Computed values

We ran optB88-vdW//r²SCAN+rVV10 on the reaction O-[C3H9Si]* + ZrCp(NMe2)3 → O-Zr(C5H5)(NMe2)2* + [C3H9Si]NMe2 (ZrCp(NMe2)3 = (cyclopentadienyl)tris(dimethylamido)zirconium) at a full inhibitor layer of (dimethylamino)trimethylsilane (bound by SiMe3(NMe2) + H* → SiC3H9* + C2H7N; 2.5 per nm²), less one molecule per cell, on amorphous HfO2 surface bearing 6.7 OH groups per nm² (1.19 nm² of surface per supercell) (remark: not checked against measurements; one patch of a glass that a learned potential made) and found that its reaction energy (from the separated reactants to the adsorbed products) is -1.70 eV and its reaction energy (from the separated reactants to the separated products) is -0.74 eV.

We ran rev-vdW-DF2//r²SCAN+rVV10 on the reaction Ru(tmm)(CO)3 → Ru(tmm)(CO)2* + CO (Ru(tmm)(CO)3 = tricarbonyl(trimethylenemethane)ruthenium) at a full inhibitor layer of butylphosphonic acid (bound by BuPO3H2 + OH* → PC4H10O3* + H2O; 3.4 per nm²) on a-MoO3 with 4.1 OH/nm² (Mo native oxide model) (1.46 nm² of surface per supercell) (remark: not checked against measurements; a structure isn't fully relaxed; one patch of a glass that a learned potential made) and found that its reaction energy (from the separated reactants to the separated products) is 1.47 eV.

When the reaction WF6 → WF5* + F* at a full inhibitor layer of acetic acid (bound by AcOH → C2H3O2* + ½ H2; 7.4 per nm²) on bare W(110) slab (1.48 nm² of surface per supercell) is calculated with r²SCAN+rVV10 (remark: not checked against measurements; the inhibitors move aside, over an unknown barrier), the reaction energy (from the separated reactants to the adsorbed products) is -0.01 eV.

When the reaction HfCp(NMe2)3 → C11H22HfN3* + H* (by C-H scission; HfCp(NMe2)3 = (cyclopentadienyl)tris(dimethylamido)hafnium) on clean NiSi(010) facet (space group No. 62 in the Pnma setting, shortest lattice vector b) (1.13 nm² of surface per supercell) is calculated with r²SCAN+rVV10 (remark: not checked against measurements; the slab has a lower form), the reaction energy (from the separated reactants to the adsorbed products) is -1.67 eV.

When the reaction Mo(CO)6 → Mo(CO)5* + CO on alpha-cristobalite SiO2(101) with 4.9 surface OCH3 sites/nm² (1.63 nm² of surface per supercell) is calculated with r²SCAN+rVV10 (remark: not checked against measurements), the reaction energy (from the separated reactants to the adsorbed products) is 0.56 eV, the reaction energy (from the separated reactants to the separated products) is 0.66 eV and the desorption energy of the gaseous product is 0.11 eV.

When the reaction Ru(EtCp)(NC4H4) → C11H12NRu* + H* (by C-H scission, on the surface's metal atoms; Ru(EtCp)(NC4H4) = (ethylcyclopentadienyl)(pyrrolyl)ruthenium) at a full inhibitor layer of aniline (bound by aniline → C6H6N* + ½ H2; 4.5 per nm²), less one molecule per cell, on bare TiN(100) surface (1.78 nm² of surface per supercell) is calculated with r²SCAN+rVV10 (remark: not checked against measurements; other bonds change too), the reaction energy (from the separated reactants to the adsorbed products) is 0.14 eV.

We ran optB88-vdW//r²SCAN+rVV10 on the reaction RuCp2 → Ru(C5H5)* + C5H5* (RuCp2 = bis(cyclopentadienyl)ruthenium) on bare amorphous Al2O3 surface (1.11 nm² of surface per supercell) (remark: not checked against measurements; one patch of a glass that a learned potential made) and found that its reaction energy (from the separated reactants to the adsorbed products) is 0.24 eV.

We ran r²SCAN+rVV10 on the reaction O-H* + HfCp2Me2 → O-Hf(C5H5)Me2* + CpH (HfCp2Me2 = bis(cyclopentadienyl)dimethylhafnium) on wurtzite-type CoO(0001) surface with a bridging OH coverage of 5.7 nm⁻² (model of the native oxide of Co) (1.40 nm² of surface per supercell) (remark: not checked against measurements) and found that its reaction energy (from the separated reactants to the adsorbed products) is -1.14 eV, its reaction energy (from the separated reactants to the separated products) is -0.68 eV and its desorption energy of the gaseous product is 0.46 eV.

When the reaction N-H* + NiCp2 → N-Ni(C5H5)* + CpH (NiCp2 = bis(cyclopentadienyl)nickel) on amorphous Si3N4 surface with 4.3 NH2 nm⁻² and 4.3 NH nm⁻² (1.16 nm² of surface per supercell) is calculated with HSE06-D3(BJ)//r²SCAN+rVV10 (remark: not checked against measurements; its edge-sharing tetrahedra may be unusually reactive; one patch of a glass that a learned potential made; the slab has a lower form), the reaction energy (from the separated reactants to the adsorbed products) is 0.34 eV, the reaction energy (from the separated reactants to the separated products) is 0.64 eV, the reaction energy (from the separated reactants to the separated products, with the surface annealed) is 0.42 eV and the desorption energy of the gaseous product is 0.30 eV.

When the reaction HfCl4 → HfCl3* + Cl* at a full inhibitor layer of butanethiol (bound by BuSH → C4H9S* + ½ H2; 5.6 per nm²), less one molecule per cell, on bare Cu(110) slab (1.08 nm² of surface per supercell) is calculated with r²SCAN+rVV10 (remark: not checked against measurements; the inhibitors move aside, over an unknown barrier), the reaction energy (from the separated reactants to the adsorbed products) is -1.67 eV.

When the reaction Mo(CO)3(cht·H)* + H2 → MoH(CO)3* + cht·H2 on amorphous WO3 with 4.1 OH per nm² (a model of tungsten's native oxide), carrying the product of O-H* + Mo(cht)(CO)3 → O-Mo(CO)3(cht·H)* (1.46 nm² of surface per supercell) is calculated with optB88-vdW//r²SCAN+rVV10 (remark: not checked against measurements; one patch of a glass that a learned potential made; other bonds change too; the precursor's own reaction is doubtful), the reaction energy (from the separated reactants to the adsorbed products) is -0.18 eV, the reaction energy (from the separated reactants to the separated products) is 0.86 eV and the desorption energy of the gaseous product is 1.04 eV.

We ran r²SCAN+rVV10 on the reaction MoCl5 → MoCl5* (in which the surface's Si-Si bond parts) on dimerized Si(100)-(2×1) slab bearing one NH2 per dimer along one side of the row and one H per dimer along the other (1.18 nm² of surface per supercell) (remark: not checked against measurements; other bonds change too) and found that its reaction energy (from the separated reactants to the adsorbed products) is -1.59 eV.

When the reaction Ge-H* + HfCl4 → Ge-HfCl3* + HCl on H-capped germanium (100)-(2×1) surface, one H on each atom of the dimers (1.28 nm² of surface per supercell) is calculated with r²SCAN+rVV10 (remark: not checked against measurements), the reaction energy (from the separated reactants to the adsorbed products) is 0.72 eV, the reaction energy (from the separated reactants to the separated products) is 1.15 eV and the desorption energy of the gaseous product is 0.43 eV.

We ran RPBE//r²SCAN+rVV10 on the reaction Ru(chd)(CO)3 → C9H7O3Ru* + H* (by C-H scission, on the surface's metal atoms; Ru(chd)(CO)3 = tricarbonyl(1,3-cyclohexadiene)ruthenium) on bare TaN(100) (cubic, distorted) (1.54 nm² of surface per supercell) (remark: not checked against measurements; a structure isn't fully relaxed; its electronic state is in doubt; other bonds change too; the ideal slab's distortion is peculiar to this cell) and found that its reaction energy (from the separated reactants to the adsorbed products) is 0.01 eV.

We ran r²SCAN+rVV10 on the reaction Ru(tmm)(CO)3 → Ru(tmm)(CO)2* + CO (Ru(tmm)(CO)3 = tricarbonyl(trimethylenemethane)ruthenium) at a full inhibitor layer of (dimethylamino)trimethylsilane (bound by SiMe3(NMe2) + H* → SiC3H9* + C2H7N; 2.3 per nm²), less one molecule per cell, on hydroxylated rutile SnO2(110), with 4.7 terminal OH and 4.7 bridging OH per nm² (1.29 nm² of surface per supercell) (remark: not checked against measurements; sensitive to the slab's thickness) and found that its reaction energy (from the separated reactants to the adsorbed products) is 0.81 eV and its reaction energy (from the separated reactants to the separated products) is 0.91 eV.

When the reaction C6H17N2Si* → CH2* + C5H15N2Si* at a full inhibitor layer of bis(dimethylamino)dimethylsilane (bound by SiMe2(NMe2)2 → SiC6H17N2* + ½ H2; 1.9 per nm²) on bare Ru(0001) slab (1.57 nm² of surface per supercell) is calculated with RPBE//r²SCAN+rVV10 (remark: r2SCAN+rVV10 missed its lab check on layers' densities and losses; the products may lie far above their lowest places), the reaction energy (to the adsorbed products) is -0.09 eV.